1. amorphous In-Ga-Zn oxide (In:Ga:Zn = 2:2:1), In atom (bonded to 6 O; 2.84 Å from the defect) at interstitial H (charge -1; as a hydroxyl; nearest metals Ga at 2.4 Å, Zn at 2.6 Å, Zn at 2.6 Å, In at 2.8 Å and Ga at 2.9 Å): DFT (r2SCAN) (remark: such values missed their lab check, which had only other elements; a learned potential made the glass; it may ionize in a larger cell; metals trap two of the electrons, and in HSE06 such forms are almost never as stable as charge +1) ¹¹⁵In quadrupolar coupling constant C_Q -117 MHz, electric field gradient asymmetry parameter 0.21
2. amorphous In-Ga-Zn oxide (In:Ga:Zn = 5:1:6), In atom (bonded to 5 O at 2.03 to 2.18 Å), defect-free, quenched sample 4: HSE06 on r²SCAN geometries (remark: such values missed their lab check, which had only other elements; a learned potential made the glass) ¹¹⁵In quadrupolar coupling constant C_Q 122 MHz
3. amorphous In-Ga-Zn-O (In:Ga:Zn = 3:1:1), In atom (bonded to 6 O; 2.71 Å from the defect) at interstitial H (charge +1; as a hydroxyl; nearest metals In at 2.6 Å, In at 2.7 Å, In at 2.8 Å, Ga at 2.8 Å and In at 3.0 Å): LAK on r²SCAN geometries (remark: such values missed their lab check, which had only other elements; a learned potential made the glass) ¹¹⁵In quadrupolar coupling constant C_Q -83 MHz
4. amorphous In-Ga-Zn-O (In:Ga:Zn = 5:1:3), In atom (bonded to 5 O at 2.07 to 2.17 Å), pristine, quenched model 1: r²SCAN with semicore states (remark: such values missed their lab check, which had only other elements; a learned potential made the glass) ¹¹⁵In quadrupolar coupling constant C_Q 254 MHz
5. amorphous In-Ga-Zn-O (In:Ga:Zn = 2:3:1), In atom (bonded to 5 O at 2.11 to 2.21 Å) (the lower in coupling of 2 such), pristine, quenched model 2: r²SCAN with semicore states (remark: such values missed their lab check, which had only other elements; a learned potential made the glass) ¹¹⁵In quadrupolar coupling constant C_Q -140 MHz
6. amorphous In-Ga-Zn-O (In:Ga:Zn = 10:1:1), In atom (neighbours O at 2.14, 2.19, 2.19, 2.21 and 2.28 Å; H at 1.82 Å; nearest metal Ga at 3.12 Å; 1.82 Å from the defect) at interstitial H (charge -1; as H on metal; nearest metals In at 1.8 Å, In at 2.1 Å, In at 2.9 Å, In at 2.9 Å and In at 3.2 Å): LAK on r²SCAN geometries (remark: such values missed their lab check, which had only other elements; a learned potential made the glass; usually not the lowest form at this charge) ¹¹⁵In quadrupolar coupling constant C_Q -242 MHz, electric field gradient asymmetry parameter 0.45
7. amorphous InGaZnO4 of low density (5.53 g/cm³), In atom (bonded to 6 O; 2.72 Å from the defect) at interstitial H (charge +1; as a hydroxyl; nearest metals Zn at 2.4 Å, In at 2.6 Å, In at 2.7 Å, Ga at 2.9 Å and In at 3.4 Å): LAK on r²SCAN geometries (remark: such values missed their lab check, which had only other elements; a learned potential made the glass; includes a lasting rearrangement of the glass) ¹¹⁵In quadrupolar coupling constant C_Q 297 MHz
8. amorphous In-Ga-Zn-O (In:Ga:Zn = 1:1:2), In atom (bonded to 5 O and 1 H; to 5 O without the defect; 1.91 Å from the defect) at interstitial H (charge -1; as H on metal; nearest metals Zn at 1.7 Å, In at 1.9 Å, Zn at 3.2 Å, Ga at 3.3 Å and Ga at 3.3 Å): DFT (r2SCAN) (remark: such values missed their lab check, which had only other elements; a learned potential made the glass; usually not the lowest form at this charge) ¹¹⁵In quadrupolar coupling constant C_Q 159 MHz, electric field gradient asymmetry parameter 0.48
9. amorphous In-Ga-Zn-O (In:Ga:Zn = 1:1:4), In atom (with a share of the trapped electrons; neighbours O at 2.16, 2.24 and 2.33 Å; nearest metal Zn at 2.65 Å; 4.11 Å from the defect) at an O vacancy holding one H (charge -1; as H on metal; the missing O was bonded to 1 Ga and 3 Zn; nearest metals Ga at 1.7 Å, Zn at 2.0 Å, Zn at 2.5 Å, Zn at 2.6 Å and Zn at 3.3 Å): DFT (r2SCAN) (remark: such values missed their lab check, which had only other elements; a learned potential made the glass; it may ionize in a larger cell; metals trap two of the electrons, and in HSE06 such forms are almost never as stable as charge +1; includes a lasting rearrangement of the glass) ¹¹⁵In quadrupolar coupling constant C_Q -365 MHz, electric field gradient asymmetry parameter 0.13
10. amorphous In-Ga-Zn-O (In:Ga:Zn = 2:1:2), In atom (with a share of the trapped electrons; neighbours O at 2.10, 2.12, 2.12 and 2.64 Å; nearest metal In at 2.88 Å; 3.46 Å from the defect) at an O vacancy holding one H (charge -1; as H on metal; the missing O was bonded to 2 In, 1 Ga and 1 Zn; nearest metals Zn at 1.9 Å, In at 2.0 Å, In at 2.5 Å, Ga at 2.6 Å and Zn at 3.2 Å): HSE06 on r²SCAN geometries (remark: such values missed their lab check, which had only other elements; a learned potential made the glass; metals trap two of the electrons, and in HSE06 such forms are almost never as stable as charge +1) ¹¹⁵In quadrupolar coupling constant C_Q 192 MHz, electric field gradient asymmetry parameter 0.74
11. amorphous In-Ga-Zn-O (In:Ga:Zn = 3:2:1), In atom (bonded to 6 O; to 5 O without the defect; 3.53 Å from the defect) at interstitial H (charge -1; as a hydroxyl; nearest metals Zn at 2.3 Å, Ga at 2.5 Å, In at 2.7 Å, In at 2.7 Å and In at 2.7 Å): DFT (r2SCAN) (remark: such values missed their lab check, which had only other elements; a learned potential made the glass; it may ionize in a larger cell; metals trap two of the electrons, and in HSE06 such forms are almost never as stable as charge +1; includes a lasting rearrangement of the glass) ¹¹⁵In quadrupolar coupling constant C_Q 171 MHz, electric field gradient asymmetry parameter 0.13
12. amorphous In-Ga-Zn-O (In:Ga:Zn = 4:2:3), In atom (bonded to 6 O; 3.47 Å from the defect) at an O vacancy (charge +2; the missing O was bonded to 3 In; nearest metals In at 2.3 Å, In at 2.4 Å, In at 2.7 Å, Ga at 3.0 Å and Zn at 3.1 Å): LAK on r²SCAN geometries (remark: such values missed their lab check, which had only other elements; a learned potential made the glass; includes a lasting rearrangement of the glass) ¹¹⁵In quadrupolar coupling constant C_Q -280 MHz